Simulation summary

formula  space group  system  theory  remark  result  lab value
CuAu<sub>2</sub>AsO<sub>4</sub>  P1, #1  -  hybrid DFT (HSE06)  -  enthalpy of formation -0.48 eV atom⁻¹  -
Rb<sub>2</sub>W<sub>2</sub>O<sub>7</sub>  P2<sub>1</sub>/c, #14  -  r2SCAN+U  -  average volume per atom 15.5 Å³ per atom  -
LaOS  Cmce, #64  -  r2SCAN+rVV10  -  enthalpy of formation -2.94 eV atom⁻¹  -
MgGe(BO<sub>3</sub>)<sub>2</sub>  R-3, #148  -  r2SCAN with independent particles and HSE06's gap  -  constringence 74.5; polarization anisotropy of the absorption onset 0.78 eV; ε<sub>∞</sub> (IPA) 3.01; maximum theoretical power conversion efficiency (PCE) of a solar absorber layer 500 nm thick 0.0 %; absorption coefficient at 589 nm 0.00 per μm  -
pyrochlore La<sub>2</sub>Sn<sub>2</sub>O<sub>7</sub>  -  temperature: 300, mass of: La, mass: 164.9  Boltzmann equation in r2SCAN, with La's mass set to 164.9  -  share of κ<sub>lat</sub> due to interband phonon tunnelling at 300 K (r2SCAN, Boltzmann equation, mass substitution on one element) 6.00 %; Γ<sub>4ph</sub>/Γ<sub>total</sub> of heat-carrying phonons at 300 K (r2SCAN, BTE, mass of one element changed) 6.0 %; Λ<sub>50</sub> at 300 K (phonon BTE, r2SCAN, mass of one element changed) 134.6 nm; a-axis lattice thermal conductivity κ<sub>lat</sub> at 300 K with mass substitution on one element (r2SCAN, phonon BTE) 6.77 W m-1 K-1; phonon thermal conductivity along the b axis at T = 300 K from r²SCAN Boltzmann transport calculations with the mass of one atomic species modified 6.77 W m-1 K-1; κ<sub>ph</sub> ∥ c (300 K, phonon BTE, DFT-r2SCAN, modified mass for one element) 6.77 W m-1 K-1  -
Ru<sub>7</sub>Ge  Cmmm, #65  -  DFT (r2SCAN)  -  bulk modulus K 289 GPa  -
CsSO<sub>2</sub>F  Pnma, #62  -  hybrid DFT (HSE06)  -  calculated band gap E<sub>g</sub> 6.48 eV  -
Cd<sub>3</sub>BeTe<sub>4</sub>  I-42m, #121  -  hybrid DFT (HSE06)  -  enthalpy of formation -0.55 eV atom⁻¹  -
TlScS<sub>2</sub>  P6<sub>3</sub>/mmc, #194  (0001)-oriented surface  r2SCAN+rVV10  may be polar  surface formation energy 0.94 J/m^2  -
TlIn5S7  P21/m  temperature: 900, bands: hse06, carriers: holes, doping: 19  r2SCAN's bands fitted to HSE06's (with spin-orbit coupling)  -  HSE06 band gap of the underlying bands, including spin–orbit coupling 1.22 eV  -
Ce3Pt3Sb4  I-43d  -  Boltzmann equation in r2SCAN+rVV10  -  off-diagonal fraction κ<sub>OD</sub>/κ<sub>L</sub> at 300 K (BTE, r2SCAN) 6.99 %; highest-to-lowest directional ratio of lattice thermal conductivity κ<sub>l</sub> at 300 K obtained by solving the BTE with r2SCAN force constants 1.00; lattice contribution to the thermal conductivity along the least conducting axis at 300 K, calculated by solving the BTE with the r²SCAN functional 2.51 W m-1 K-1; mean ratio of phonon line width to phonon frequency at 300 K (DFT-BTE, r2SCAN) 1.07 %; average lattice thermal conductivity at 300 K from the Boltzmann transport equation with r2SCAN 2.51 W m-1 K-1  -
CaAlGe<sub>2</sub>  P-3m1, #164  -  DFT (r2SCAN)  -  average volume per atom 22.0 Å³ per atom  -
MgZn<sub>2</sub>BeO<sub>4</sub>  I-42m, #121  -  hybrid DFT (HSE06)  -  calculated minimum direct energy gap 3.99 eV  -
Mg<sub>3</sub>Au<sub>2</sub>Hg  P4/mmm, #123  -  DFT (r2SCAN)  -  ħω_p (r²SCAN) 8.64 eV; ρ(300 K) for 8 nm × 8 nm wire from r2SCAN 14.6 μΩ-cm; phonon-limited resistivity at 77 K from the Ziman formula (r2SCAN) 1.60 μΩ-cm; electron transport lifetime τ<sub>tr</sub> at 300 K (Drude model, r2SCAN) 9.1 fs; phonon-limited temperature coefficient of resistivity α (r2SCAN, 300 K) 0.343 % per K; resistivity anisotropy ρ<sub>max</sub>/ρ<sub>min</sub> 1.10  -
dimorphite (As4S3)  Pnma  -  r2SCAN+rVV10  -  shear modulus 7 GPa; Young's modulus of elasticity 17 GPa  -
HoBr<sub>2</sub>F  P6<sub>3</sub>/mmc, #194  -  r2SCAN+rVV10  4f moments left out  magnetic moment per atom 0.00 Bohr magnetons per atom  -
Zn3CoFe8O16  P-4m2  -  DFT (r2SCAN)  -  proportion of the positive part of the thermal expansion coefficient α at 300 K cancelled by phonons with Grüneisen parameter γ < 0, from the r2SCAN functional 1 %; α<sub>V</sub>/3 at 300 K (r2SCAN, full QHA) 7.3 ppm/°C; thermoelastic relaxation strength Δ<sub>TE</sub> (r²SCAN, T = 300 K) 7.91 parts per thousand  -
Sc<sub>4</sub>TiN<sub>5</sub>  I4/m, #87  -  DFT (r2SCAN)  -  average volume per atom 10.9 Å³ per atom  -
cubic RbZnF<sub>3</sub>  -  -  DFT (r2SCAN)  -  magnetic moment per atom 0.00 Bohr magnetons per atom  -
Ba<sub>2</sub>Pd(AsO<sub>4</sub>)<sub>2</sub>  C2/m, #12  start: r²SCAN  G₀W₀@r2SCAN  -  minimum direct G0W0 band gap (r2SCAN starting point) 4.36 eV; direct QP gap minus fundamental QP gap (G_0W_0 from r2SCAN) 0.00 eV  -
C15 SrPd<sub>2</sub>  -  -  DFT (r2SCAN)  -  mass per unit volume 8.23 g/cm3; formation energy with respect to competing phases -63 meV/atom; cohesive energy 3.99 eV atom⁻¹; total density of states (TDOS) at E<sub>F</sub> 0.32 per eV per atom  density = 8.474 g/cm³ (Cu2Mg type (C15))
CuPt-ordered GaAlAs<sub>2</sub>  -  -  HSEsol, of the electrons alone, at long wavelengths  -  birefringence δ 0.012; refractive index 3.075  -
L12 Cu3Al  Pm-3m  -  Meep, on r2SCAN  -  248 nm extinction ratio as a wire-grid polarizer 23.3 dB; transmission of the wire grid at 248 nm 44 %  -
BaSnS<sub>3</sub>  Pnma, #62  -  r2SCAN+rVV10  -  average volume per atom 24.4 Å³ per atom  -